We ran hybrid DFT (HSE06) on BaO6Se2Sr (R-3, rhombohedral) and found that its lowest ω_opt(Γ) (< 0 if imaginary) is 73.44 cm-1.
When BFSe (Amm2, orthorhombic) is calculated with rVV10, the lowest ω_opt(Γ) (< 0 if imaginary) is 71.45 cm-1.
We ran hybrid DFT (HSE06) on RhW3 (Pm-3n, cubic) and found that its lowest ω_opt(Γ) (< 0 if imaginary) is 62.20 cm-1.
When La2LiO6Ru (C2/m, monoclinic) is calculated with SevenNet-l3i5 (machine-learned potential) (remark: not the ground state), the lowest ω_opt(Γ) (< 0 if imaginary) is 71.05 cm-1.
When C4SiTa2W (P3m1, trigonal) (-1.6% biaxial strain in the (0001) plane) is calculated with MACE-MPA-0 (machine-learned potential), the lowest ω_opt(Γ) (< 0 if imaginary) is 35.08 cm-1.
We ran DFT (r2SCAN) on Ag2Sc3Zn (P4/mmm, tetragonal) and found that its lowest ω_opt(Γ) (< 0 if imaginary) is 79.05 cm-1.
When Nb2PtSi2 (Immm, orthorhombic) is calculated with hybrid DFT (HSE06), the lowest ω_opt(Γ) (< 0 if imaginary) is 109.7 cm-1.
We ran DFT (r2SCAN) on Cr7Mo (I4/mmm, tetragonal) (-1% biaxial strain in the (001) plane) and found that its lowest ω_opt(Γ) (< 0 if imaginary) is 182.8 cm-1.
When BaCuFeO5Y (P4mm, tetragonal) (-1% uniaxial strain along [001]) is calculated with PET-OMat-S (machine-learned potential) (remark: not the ground state), the lowest ω_opt(Γ) (< 0 if imaginary) is 86.20 cm-1.
When AuGaNi2 (P4/mmm, tetragonal) (-2.4% biaxial strain in the (001) plane) is calculated with hybrid DFT (HSE06), the lowest ω_opt(Γ) (< 0 if imaginary) is 85.58 cm-1.
When Cd2Ga2S5 (P-3m1, trigonal) (on the lattice of Mg2Ga2S5) is calculated with BEEF-vdW, the lowest ω_opt(Γ) (< 0 if imaginary) is 39.70 cm-1.
We ran DFT (LDA) on Pd2AuIn (P4/mmm) and found that its lowest ω_opt(Γ) (< 0 if imaginary) is 101.5 cm-1.
When LiPtTi4 (P4/mmm, tetragonal) is calculated with DFT-PBEsol, the lowest ω_opt(Γ) (< 0 if imaginary) is 116.0 cm-1.
When L12 Co3Ti (Pm-3m, cubic) (-1.2% biaxial strain in the (110) plane) is calculated with PET-OMat-S (machine-learned potential), the lowest ω_opt(Γ) (< 0 if imaginary) is 189.7 cm-1.
We ran DFT-PBEsol on GaGeInN4Zn (Pm, monoclinic) and found that its lowest ω_opt(Γ) (< 0 if imaginary) is 102.2 cm-1.
When inverse Heusler Fe2CoSi (F-43m) (+1.5% biaxial strain in the (001) plane) is calculated with PET-OMat-S (machine-learned potential), the lowest ω_opt(Γ) (< 0 if imaginary) is 244.5 cm-1.
We ran DFT (r2SCAN) on InPd3Sr2 (R-3m, rhombohedral) and found that its lowest ω_opt(Γ) (< 0 if imaginary) is 55.42 cm-1.
When CaF6Ni (R-3, rhombohedral) (+1.5% uniaxial strain along [1-100]) is calculated with DFT-PBEsol, the lowest ω_opt(Γ) (< 0 if imaginary) is 104.8 cm-1, the orientationally averaged electronic relative permittivity εr,∞ is 2.925 and the directionally averaged long-wavelength refractive index is 1.710.
When Sc2SbAsO6 (R3m) (+1.6% biaxial strain in the (10-10) plane) is calculated with DFT (r2SCAN), the lowest ω_opt(Γ) (< 0 if imaginary) is 73.50 cm-1.
We ran DFT (r2SCAN) on S3SeSiZn2 (P1, triclinic) and found that its lowest ω_opt(Γ) (< 0 if imaginary) is 93.52 cm-1.
We ran AM05 on Ag2BaMg (R-3m, rhombohedral) and found that its lowest ω_opt(Γ) (< 0 if imaginary) is 71.96 cm-1.
We ran DFT (r2SCAN) on Cs2Fe4SSe3 (Amm2, orthorhombic) and found that its lowest ω_opt(Γ) (< 0 if imaginary) is 62.17 cm-1.
When NiCu2In4 (R-3m) (on the lattice of NiAu2In4) is calculated with DFT (r2SCAN), the lowest ω_opt(Γ) (< 0 if imaginary) is 57.89 cm-1.
We ran PET-OMat-S (machine-learned potential) on Rh2W (Immm, orthorhombic) and found that its lowest ω_opt(Γ) (< 0 if imaginary) is 103.3 cm-1.